Q: What does DFT (PBE) give for D019 Fe3Ga (P63/mmc)?
A: The magnetic moment per atom is 1.66 Bohr magnetons per atom.

Task: estimate the DFT (PBE) result for monoclinic SnSiO4 (P2) (remark: doubtful).
Answer: mh* (harmonic average over directions) 5.710 mₑ

Task: estimate the DFT (PBEsol) result for monoclinic Ge2SiN4 (Cc) (strained +1.2% in shear between [100] and [010]) (remark: doubtful).
Answer: mh* (harmonic average over directions) 1.380 mₑ

Task: estimate the GFN1-xTB (tight binding) result for orthorhombic NbMo3Se8 (Pmm2) (under uniaxial strain of +3% in the [001] direction) (remark: doubtful: it relaxed to a cell whose proportions differ from the given one's by over 8%).
Answer: volume 19.6 Å³ per atom

Task: estimate the DFT (PBE) result for hexagonal Mo5Ge3 (P6_3/mcm).
Answer: electronic density of states near the Fermi level (within about 0.4 eV) 0.870 states/eV per atom

Q: What does DFT (PBEsol) give for trigonal Ga2AlP2Sb (P3m1) (constrained to the Ga2AlAs2Sb lattice)?
A: The G_VRH is 36.17 GPa, the polycrystalline Young's modulus (Hill) is 86.96 GPa, the C11 is 99.88 GPa, the C12 is 27.51 GPa, the C13 is 17.40 GPa and the C33 is 113.3 GPa.

Q: What does HSE06@PBE give for BeGeP2 (I-42d) (-1.5% uniaxial strain along [001])?
A: The calculated energy gap is 1.44 eV.

Task: estimate the PET-OMAD-S+D3(BJ) (machine-learned potential) result for InGa3AlSb5 (R3m) (-1% biaxial strain in the (0001) plane).
Answer: volume 28.4 Å³ per atom

Task: estimate the DFT (PBE) result for cubic Al (Fm-3m) (initial space group I4/mmm).
Answer: C44 36.72 GPa and total energy with respect to the face-centered cubic phase -5.82 meV atom⁻¹
Measurements on it find a C44 of 28.2 GPa (fcc, single crystal).

Q: What does PBE0 give for Ba2ZrTiO6 (P4mm)?
A: The calculated Eg (direct) is 4.698 eV.

Q: What does DFT (r2SCAN) give for tetragonal Si5C3Ge2 (I-4m2) ((001) in-plane biaxial strain of +3%)?
A: The a is 3.461 angstrom, the unit cell dimension c is 24.06 angstrom, the crystal density is 3.707 g/cm3, the average nearest-neighbor distance is 2.057 angstrom, the shortest Ge–neighbor distance in the first coordination shell is 2.294 angstrom and the d_max from Ge to its first coordination shell is 2.295 angstrom.

Task: estimate the PET-OMat-S (machine-learned potential) result for orthorhombic TiCoNi2Al2 (Amm2) (pressure: 8 GPa).
Answer: volume 12.1 Å³ per atom

Task: estimate the DFT (PBEsol) result for macedonite (PbTiO3) (remark: doubtful).
Answer: average electron effective mass 0.83 mₑ

Q: What does DFT (PBE) give for a nanosheet of GaS?
A: The E_vac − E_VBM is 6.22 eV.

Q: What does DFT (r2SCAN) give for 15R-SiC (R3m) (+0.5% biaxial strain in the (0001) plane)?
A: The average electron effective mass is 0.35 mₑ.
In experiments on unstrained SiC (15R, R3m), the electron mass is 1 m_e.

Task: estimate the DFT (PBE) result for CuAu-I ordered InGaAs2 (P-4m2).
Answer: ΔHf -0.28 eV/atom

Task: estimate the DFT (PBEsol) result for monoclinic Pt3PdGeSi3 (Pm) ((010) in-plane biaxial strain of -3%).
Answer: volume 14.9 Å³ per atom

Task: estimate the DFT (PBEsol) result for monoclinic Zn2SeTe (P2).
Answer: average electron effective mass 0.06 mₑ

Q: What does MACE-MPA-0 (machine-learned potential) give for cubic LiPt3 (Pm-3m)?
A: The G_VRH is 77.89 GPa, the polycrystalline Young's modulus (Hill) is 203.0 GPa, the C11 is 242.0 GPa, the C12 is 136.9 GPa, the C44 is 101.5 GPa and the Poisson's ratio νH in the Hill approximation is 0.303.

Task: estimate the rev-vdW-DF2 result for trigonal Ge2Ti2Te5 (P-3m1) (under uniaxial strain of +2% in the [11-20] direction).
Answer: volume 26.1 Å³ per atom

Task: estimate the PBEsol+D3 result for cubic MgCdAl4O8 (F-43m) (remark: doubtful).
Answer: mh* (harmonic average over directions) 1.044 mₑ

Q: What does Stillinger-Weber (force field) give for trigonal CdZn7S6Te2 (P3m1) ((11-20) in-plane biaxial strain of +1%)?
A: The strain energy is 2.128 meV atom⁻¹ and the average in-plane normal stress (+ tensile, − compressive) is 1.473 GPa.

Q: What does DFT (r2SCAN) give for a nanosheet of GaSe?
A: The calculated energy gap is 2.49 eV.

Q: What does PET-OMAD-S (machine-learned potential) give for orthorhombic MgCrO4 (Cmcm) (under uniaxial strain of -1% in the [001] direction)?
A: The strain energy is 0.296 meV atom⁻¹ and the σ_uniaxial (tensile > 0) is -0.807 GPa.

Q: What does optB88-vdW give for orthorhombic BiNbTe4 (Imma)?
A: The volume is 35.2 Å³ per atom.

Task: estimate the DFT (PBE) result for Pb3STe2 (I4/mmm) (remark: doubtful: it includes the strain energy of another functional's geometry).
Answer: ΔHf -0.39 eV/atom

Q: What does DFT (LDA) give for Sc5In2N7 (R-3m)?
A: The calculated energy gap is 0.29 eV.

Q: What does PBE+U give for rhombohedral Eu2Au6Al3 (R-3c)?
A: The maximum atom-resolved spin moment is 6.730 μB.

Q: What does RPBE+D3 give for rhombohedral MgZnNBr (R3m)?
A: The average electron effective mass is 0.15 mₑ.

Task: estimate the DFT (PBEsol) result for V2Mo2Ge3Si5 (Amm2) (on the lattice of Nb2Mo2Ge3Si5).
Answer: electronic density of states near the Fermi level (within about 0.4 eV) 0.380 states/eV per atom

Task: estimate the DFT (PBEsol) result for trigonal SnC2 (P-3m1).
Answer: volume 12.9 Å³ per atom

Q: What does DFT (PBEsol) give for cubic Laves phase LaIr2 (constrained to the SrIr2 lattice)?
A: The average nearest-neighbor distance is 2.860 angstrom and the average of the 16 shortest interatomic distances from the La site is 3.206 angstrom.